1. amorphous oxide of In and Ga in the atomic ratio 1:5, O atom (bonded to 2 Ga; to 3 Ga without the defect; 2.00 Å from the defect) at an O vacancy holding one H (charge -1; as H on metal; the missing O was bonded to 3 Ga; nearest metals Ga at 2.1 Å, Ga at 2.2 Å, Ga at 2.3 Å, Ga at 3.1 Å and Ga at 3.7 Å): LAK on r2SCAN geometries (remark: such values missed their lab check; a learned potential made the glass; metals trap two of the electrons, and in HSE06 such forms are almost never as stable as charge +1; includes a lasting rearrangement of the glass) C_Q (e²qQ/h) of ¹⁷O -5.80 MHz
2. Tc + Cs system (two neutral atoms in free space), lowest state found, impact parameter b = 0, vs. Ecm: scalar-relativistic r2SCAN (remark: not checked against measurements) closest-approach distance at 300 eV 0.978 Å, closest-approach distance at 1000 eV 0.716 Å, closest-approach distance at 3000 eV 0.515 Å